r2SCAN predicts that La-doped wurtzite Al<sub>0.75</sub>Sc<sub>0.25</sub>N with La on 16.7% of cation sites ((0001) epitaxial film, 0% biaxial strain, alloy modeled by one Al<sub>28</sub>Sc<sub>12</sub>La<sub>8</sub>N<sub>48</sub> SQS) (remark: not checked against measurements) has a static permittivity perpendicular to c (at fixed strain) of 12.77 and a static permittivity along c (at fixed strain) of 16.21.

r2SCAN+rVV10 gives B-doped wurtzite AlN with B on 4.17% of cation sites (fully relaxed Al<sub>46</sub>B<sub>2</sub>N<sub>48</sub> supercell, one special quasi-random structure) a static permittivity perpendicular to c (at fixed strain) of 7.99 and a static permittivity along c (at fixed strain) of 9.32.

LDA gives Gd-doped wurtzite AlN with Gd on 33.3% of cation sites ((0001) epitaxial film, -1% biaxial strain, alloy modeled by one Al<sub>32</sub>Gd<sub>16</sub>N<sub>48</sub> SQS) (remark: not checked against measurements) a static permittivity perpendicular to c (at fixed strain) of 11.20 and a static permittivity along c (at fixed strain) of 13.59.

r2SCAN+rVV10 predicts that Lu-doped wurtzite AlN with Lu on 8.33% of cation sites ((0001) epitaxial film, +1% biaxial strain, alloy modeled by one Al<sub>44</sub>Lu<sub>4</sub>N<sub>48</sub> SQS) (remark: not checked against measurements) has a static permittivity perpendicular to c (at fixed strain) of 8.35 and a static permittivity along c (at fixed strain) of 10.21.

r2SCAN+rVV10 predicts that Na and In co-doped wurtzite ZnO (4.17% and 4.17% of cation sites, respectively) (fully relaxed Zn<sub>44</sub>Na<sub>2</sub>In<sub>2</sub>O<sub>48</sub> supercell, one special quasi-random structure) (remark: not checked against measurements) has a static permittivity perpendicular to c (at fixed strain) of 8.79 and a static permittivity along c (at fixed strain) of 9.80.

r2SCAN+rVV10 predicts that B4 Al<sub>0.67</sub>Sc<sub>0.33</sub>N with 4.17% As occupancy of the anion site (fully relaxed Al<sub>32</sub>Sc<sub>16</sub>N<sub>46</sub>As<sub>2</sub> supercell, one special quasi-random structure) has a static permittivity perpendicular to c (at fixed strain) of 10.00 and a static permittivity along c (at fixed strain) of 12.85.

r2SCAN+rVV10 gives wurtzite ZnO with uncompensated vacancies on 2.08% of the O sites (stress-free, Zn48O47 cell) (remark: not checked against measurements) a static permittivity perpendicular to c (at fixed strain) of 8.99 and a static permittivity along c (at fixed strain) of 9.76.

PBEsol gives wurtzite AlN with Mg on 16.7% of the cation sites and Hf on 16.7% of the cation sites ((0001) film at -2% biaxial strain, one quasi-random Al32Mg8Hf8N48 cell) (remark: not checked against measurements) a static permittivity perpendicular to c (at fixed strain) of 9.33 and a static permittivity along c (at fixed strain) of 11.69.

r2SCAN gives wurtzite AlN alloyed with Y at 25% of cation sites, with Y filling contiguous (0001) planes in turn (relaxed lattice, Al<sub>36</sub>Y<sub>12</sub>N<sub>48</sub> simulation cell) (remark: the cell is held, and may deform if free) a static permittivity perpendicular to c (at fixed strain) of 10.71 and a static permittivity along c (at fixed strain) of 10.15.

r2SCAN predicts that Lu-doped wurtzite AlN with Lu on 16.7% of cation sites ((0001) epitaxial film, 0% biaxial strain, alloy modeled by one Al<sub>40</sub>Lu<sub>8</sub>N<sub>48</sub> SQS) (remark: not checked against measurements) has a static permittivity perpendicular to c (at fixed strain) of 8.61 and a static permittivity along c (at fixed strain) of 10.72.

r2SCAN+rVV10 gives wurtzite ZnO with Li on 25% of the cation sites and Al on 25% of the cation sites (stress-free, one quasi-random Zn24Li12Al12O48 cell) (remark: not checked against measurements) a static permittivity perpendicular to c (at fixed strain) of 8.26 and a static permittivity along c (at fixed strain) of 8.71.

LDA predicts that wurtzite AlN with Gd on 16.7% of the cation sites ((0001) film at -3% biaxial strain, one quasi-random Al40Gd8N48 cell) (remark: not checked against measurements) has a static permittivity perpendicular to c (at fixed strain) of 9.63 and a static permittivity along c (at fixed strain) of 11.18.

r2SCAN predicts that wurtzite Al<sub>0.67</sub>Sc<sub>0.33</sub>N doped with Be on 12.5% of cation sites and charge-compensated by vacancies on 4.17% of the N sites (fully relaxed Al<sub>26</sub>Sc<sub>16</sub>Be<sub>6</sub>N<sub>46</sub> supercell, one special quasi-random structure) has a static permittivity perpendicular to c (at fixed strain) of 9.82 and a static permittivity along c (at fixed strain) of 15.33.

r2SCAN predicts that Mg and Ti co-doped wurtzite Al<sub>0.67</sub>Sc<sub>0.33</sub>N (4.17% and 4.17% of cation sites, respectively) (fully relaxed Al<sub>28</sub>Sc<sub>16</sub>Ti<sub>2</sub>Mg<sub>2</sub>N<sub>48</sub> supercell, one special quasi-random structure) has a static permittivity perpendicular to c (at fixed strain) of 9.78 and a static permittivity along c (at fixed strain) of 13.73.

HSE06 predicts that wurtzite GaN doped with Mg on 18.8% of cation sites and charge-compensated by vacancies on 6.25% of the N sites (fully relaxed Ga<sub>39</sub>Mg<sub>9</sub>N<sub>45</sub> supercell, one special quasi-random structure) (remark: not checked against measurements) has a static permittivity perpendicular to c (at fixed strain) of 9.02 and a static permittivity along c (at fixed strain) of 10.02.

PBEsol gives w-Al<sub>0.75</sub>Sc<sub>0.25</sub>N:(Zn,O) with Zn substituting 4.17% of cations and O substituting 4.17% of anions (fully relaxed Al<sub>34</sub>Sc<sub>12</sub>Zn<sub>2</sub>N<sub>46</sub>O<sub>2</sub> supercell, one special quasi-random structure) a static permittivity perpendicular to c (at fixed strain) of 9.72 and a static permittivity along c (at fixed strain) of 12.89.

PBEsol gives Mg and Ti co-doped wurtzite AlN (16.7% and 16.7% of cation sites, respectively) (fully relaxed Al<sub>32</sub>Mg<sub>8</sub>Ti<sub>8</sub>N<sub>48</sub> supercell, one special quasi-random structure) a static permittivity perpendicular to c (at fixed strain) of 9.97 and a static permittivity along c (at fixed strain) of 12.60.

r2SCAN gives wurtzite AlN with La on 33.3% of the cation sites ((0001) film at +3% biaxial strain, one quasi-random Al32La16N48 cell) (remark: not checked against measurements) a static permittivity perpendicular to c (at fixed strain) of 16.59 and a static permittivity along c (at fixed strain) of 19.62.

r2SCAN+rVV10 predicts that In-doped wurtzite Al<sub>0.67</sub>Sc<sub>0.33</sub>N with In on 12.5% of cation sites (fully relaxed Al<sub>26</sub>Sc<sub>16</sub>In<sub>6</sub>N<sub>48</sub> supercell, one special quasi-random structure) has a static permittivity perpendicular to c (at fixed strain) of 9.83 and a static permittivity along c (at fixed strain) of 13.25.

HSE06 gives ZnS (wurtzite, P6_3mc) (σ<sub>ij</sub> = 0 for all components) (remark: not checked against measurements) a static permittivity perpendicular to c (at fixed strain) of 8.09, a static permittivity along c (at fixed strain) of 8.61, an optical permittivity perpendicular to c of 5.07 and an optical permittivity along c of 5.16.

r2SCAN+rVV10 gives wurtzite GaN with Zn on 8.33% of the cation sites and Hf on 8.33% of the cation sites ((0001) film at 0% biaxial strain, one quasi-random Ga40Zn4Hf4N48 cell) (remark: not checked against measurements) a static permittivity perpendicular to c (at fixed strain) of 10.12 and a static permittivity along c (at fixed strain) of 12.41.

PBEsol gives Y-doped wurtzite GaN with Y on 33.3% of cation sites ((0001) epitaxial film, +2% biaxial strain, alloy modeled by one Ga<sub>32</sub>Y<sub>16</sub>N<sub>48</sub> SQS) (remark: not checked against measurements) a static permittivity perpendicular to c (at fixed strain) of 12.79 and a static permittivity along c (at fixed strain) of 17.56.

HSE06 predicts that wurtzite AlN with Li on 4.17% of the cation sites and V on 4.17% of the cation sites (stress-free, one quasi-random Al44Li2V2N48 cell) has a static permittivity perpendicular to c (at fixed strain) of 8.50 and a static permittivity along c (at fixed strain) of 10.54.

PBEsol predicts that w-AlN:(Zn,O) with Zn substituting 8.33% of cations and O substituting 8.33% of anions (fully relaxed Al<sub>44</sub>Zn<sub>4</sub>N<sub>44</sub>O<sub>4</sub> supercell, one special quasi-random structure) has a static permittivity perpendicular to c (at fixed strain) of 8.44 and a static permittivity along c (at fixed strain) of 9.94.